Computed values

r2SCAN+rVV10//rev-vdW-DF2 gives SiCl4* on Si-terminated Mo3Si(110) (remark: the same calculation in rev-vdW-DF2 missed its lab check on binding energies) a harmonic Gibbs free energy of adsorption at 10 Pa and 200 °C of 0.70 eV, a harmonic Gibbs free energy of adsorption at 10 Pa and 300 °C of 0.93 eV and a harmonic Gibbs free energy of adsorption at 10 Pa and 400 °C of 1.16 eV.
r2SCAN+rVV10//rev-vdW-DF2 predicts that Si2Cl6* on Si-terminated Mo5Si3(110) (remark: the same calculation in rev-vdW-DF2 missed its lab check on binding energies) has a harmonic Gibbs free energy of adsorption at 10 Pa and 200 °C of 0.75 eV, a harmonic Gibbs free energy of adsorption at 10 Pa and 300 °C of 1.00 eV and a harmonic Gibbs free energy of adsorption at 10 Pa and 400 °C of 1.25 eV.